{"formula": "monoclinic AgHgBr₄", "sg": "No. 12", "xc": "HSE06", "computed least direct gap [eV]": 0.59}
{"formula": "tetragonal ordered MgTe₀.₂₅Se₀.₅S₀.₂₅", "sg": "No. 115", "xc": "GW (G₀W₀@r2SCAN)", "computed least direct gap [eV]": 3.99, "quasiparticle weight at valence top": 0.79, "quasiparticle weight at conduction bottom": 0.82, "computed band gap with spin-orbit coupling [eV]": 3.75, "computed least direct gap with spin-orbit coupling [eV]": 3.75}
{"formula": "monoclinic K₂PuAl₂Sb₄", "sg": "No. 12", "xc": "r2SCAN+rVV10", "computed least direct gap [eV]": 0.14, "computed band gap with spin-orbit coupling [eV]": 0.19}
{"formula": "triclinic Nd₂GdAuO₆", "sg": "No. 2", "xc": "HSE06", "remark": "4f levels left out", "computed least direct gap [eV]": 3.51}
{"formula": "orthorhombic vanadium pentafluoride", "sg": "No. 62", "xc": "HSE06", "computed least direct gap [eV]": 4.80, "computed band gap with spin-orbit coupling [eV]": 4.79}
{"formula": "orthorhombic Cs₂RbInP₂", "sg": "No. 72", "xc": "HSE06", "computed least direct gap [eV]": 1.58, "computed band gap with spin-orbit coupling [eV]": 1.56}
{"formula": "Rb2Au2TeSe", "sg": "Amm2", "xc": "HSE06", "computed least direct gap [eV]": 2.84, "computed band gap with spin-orbit coupling [eV]": 2.41, "computed least direct gap with spin-orbit coupling [eV]": 2.73}
{"formula": "PbPtNpO6", "sg": "P-31c", "xc": "HSE06", "computed least direct gap [eV]": 2.84}